Calculated properties

* amorphous Ga2O3 (a-Ga2O3), Ga atom (bonded to 5 O; 3.09 Å from the defect) at interstitial H (charge -1; as a hydroxyl; nearest metals Ga at 2.5 Å, Ga at 2.5 Å, Ga at 2.8 Å, Ga at 2.9 Å and Ga at 3.1 Å): HSE06 on r2SCAN geometries (remark: such values missed their lab check; a learned potential made the glass; metals trap two of the electrons) gallium-71 quadrupolar coupling C_Q 4.5 MHz
* amorphous In-Ga oxide (In:Ga = 1:2), Ga atom (bonded to 5 O at 1.89 to 2.05 Å), defect-free, quenched sample 7: LAK on r2SCAN geometries (remark: such values missed their lab check; a learned potential made the glass) gallium-71 quadrupolar coupling C_Q 11.3 MHz
* amorphous ternary oxide containing indium and gallium in a mole ratio of 1 to 5, Ga atom (bonded to 4 O; 2.91 Å from the defect) at interstitial H (charge -1; as H on metal; nearest metals In at 1.8 Å, Ga at 2.5 Å, Ga at 2.7 Å, Ga at 2.9 Å and Ga at 3.0 Å): HSE06 on r2SCAN geometries (remark: such values missed their lab check; a learned potential made the glass; usually not the lowest form at this charge) gallium-71 quadrupolar coupling C_Q 11.2 MHz
* amorphous Ga-Zn oxide (Ga:Zn = 5:1), Ga atom (bonded to 4 O; 2.40 Å from the defect) at interstitial H (charge -1; as a hydroxyl; nearest metals Ga at 2.3 Å, Ga at 2.4 Å, Ga at 2.6 Å, Ga at 2.7 Å and Zn at 3.1 Å): HSE06 on r2SCAN geometries (remark: such values missed their lab check; a learned potential made the glass; metals trap two of the electrons) gallium-71 quadrupolar coupling C_Q -36.1 MHz
* a-InGaZnO (In:Ga:Zn = 1:2:1), Ga atom (bonded to 4 O; 3.33 Å from the defect) at an O vacancy holding one H (charge +1; as H on metal; the missing O was bonded to 1 In and 2 Ga; nearest metals Ga at 1.8 Å, Ga at 2.2 Å, In at 3.3 Å, In at 3.4 Å and Ga at 3.5 Å): LAK on r2SCAN geometries (remark: such values missed their lab check; a learned potential made the glass) gallium-71 quadrupolar coupling C_Q 20.4 MHz
* amorphous ternary oxide containing gallium and zinc in a mole ratio of 2 to 1, Ga atom (bonded to 5 O; 3.81 Å from the defect) at interstitial H (charge -1; as a hydroxyl; nearest metals Ga at 2.5 Å, Zn at 2.5 Å, Ga at 2.5 Å, Ga at 2.7 Å and Ga at 2.8 Å): r²SCAN (remark: such values missed their lab check; a learned potential made the glass; metals trap two of the electrons; the sign means little, as η is near 1) gallium-71 quadrupolar coupling C_Q 17.9 MHz, quadrupolar asymmetry parameter η_Q 0.99
* amorphous In-Ga-Zn oxide (In:Ga:Zn = 2:1:3), Ga atom (bonded to 4 O; 2.90 Å from the defect) at an O vacancy holding two H (charge 0; as two H on metals; the missing O was bonded to 2 In and 2 Zn; nearest metals In at 2.2 Å, In at 2.2 Å, Zn at 2.4 Å, Zn at 3.1 Å and Zn at 3.1 Å): LAK on r2SCAN geometries (remark: such values missed their lab check; a learned potential made the glass) gallium-71 quadrupolar coupling C_Q 19.2 MHz
* a-InGaZnO (In:Ga:Zn = 2:3:1), Ga atom (bonded to 4 O; to 5 O without the defect; 3.02 Å from the defect) at an O vacancy (charge +2; the missing O was bonded to 2 Ga and 1 Zn; nearest metals Zn at 2.2 Å, In at 2.5 Å, Ga at 2.7 Å, Ga at 3.0 Å and Zn at 3.2 Å): HSE06 on r2SCAN geometries (remark: such values missed their lab check; a learned potential made the glass) gallium-71 quadrupolar coupling C_Q 18.5 MHz
* amorphous ternary oxide containing indium and gallium in a mole ratio of 2 to 1, Ga atom (neighbours O at 1.90, 1.95, 1.97, 2.00, 2.14 and 2.22 Å; nearest metal Ga at 2.89 Å; 2.63 Å from the defect) at interstitial H (charge +1; as a hydroxyl; nearest metals In at 2.6 Å, Ga at 2.6 Å, In at 2.7 Å, In at 2.8 Å and In at 3.5 Å): LAK on r2SCAN geometries (remark: such values missed their lab check; a learned potential made the glass) gallium-71 quadrupolar coupling C_Q 27.5 MHz, quadrupolar asymmetry parameter η_Q 0.13
* a-InGaZnO (In:Ga:Zn = 1:4:1), Ga atom (bonded to 5 O; 3.47 Å from the defect) at an O vacancy holding one H (charge -1; as H on metal; the missing O was bonded to 3 Ga and 1 Zn; nearest metals Ga at 1.5 Å, Ga at 1.8 Å, Zn at 2.2 Å, Ga at 2.4 Å and Zn at 3.4 Å): HSE06 on r2SCAN geometries (remark: such values missed their lab check; a learned potential made the glass; it may ionize in a larger cell; metals trap two of the electrons, and in HSE06 such forms are almost never as stable as charge +1) gallium-71 quadrupolar coupling C_Q -15.4 MHz
* amorphous Ga-Zn oxide (Ga:Zn = 1:1), Ga atom (bonded to 4 O; 2.74 Å from the defect) at interstitial H (charge +1; as a hydroxyl; nearest metals Ga at 2.4 Å, Zn at 2.6 Å, Ga at 2.7 Å, Zn at 2.9 Å and Ga at 3.1 Å): r²SCAN (remark: such values missed their lab check; a learned potential made the glass) gallium-71 quadrupolar coupling C_Q 15.4 MHz, quadrupolar asymmetry parameter η_Q 0.48
* amorphous ternary oxide containing indium and gallium in a mole ratio of 1 to 1, Ga atom (bonded to 4 O; to 5 O without the defect; 2.03 Å from the defect) at an O vacancy (charge +2; the missing O was bonded to 2 In and 2 Ga; nearest metals Ga at 2.0 Å, Ga at 2.1 Å, In at 2.4 Å, In at 2.5 Å and Ga at 3.2 Å): LAK on r2SCAN geometries (remark: such values missed their lab check; a learned potential made the glass) gallium-71 quadrupolar coupling C_Q -19.4 MHz